First-principles data

transition-state theory on r2SCAN+rVV10 predicts that the reaction Y-O-H* + SiMe3(NMe2) → Y-O-SiMe3* + HNMe2 (next cycle's ligand exchange; following O-H* + YCp3 → O-Y(C5H5)2* + CpH and then O-Y(C5H5)2* + H2O → O-Y(C5H5)(OH)* + CpH and then O-Y(C5H5)(OH)* + H2O → O-Y(OH)2* + CpH; the grafted Y is bonded to three O and one OH of the surface) on α-cristobalite SiO2(101) with 4.9 single silanols per nm² (1.63 nm² cell) (remark: this method missed its lab check on barriers; a barrierless path may exist; a surface group had already gained or lost an atom, unlike in the equation; the reference surface relaxed to a lower form; the starting fragment isn't quite the equation's) has a log10(k<sub>f</sub>/s⁻¹) at 100 °C starting from the adsorbed pre-reaction complex of -5.8, a log10(k<sub>f</sub>/s⁻¹) at 200 °C starting from the adsorbed pre-reaction complex of -2.1, a log10(k<sub>f</sub>/s⁻¹) at 300 °C starting from the adsorbed pre-reaction complex of 0.3 and a log10(k<sub>f</sub>/s⁻¹) at 400 °C starting from the adsorbed pre-reaction complex of 1.9.